DFT results

At the LAK level, MgZn2O3 (Immm) (remark: doubtful: it includes the strain energy of another functional's geometry) shows an energy relative to the Imm2 phase of 70.64 meV/atom.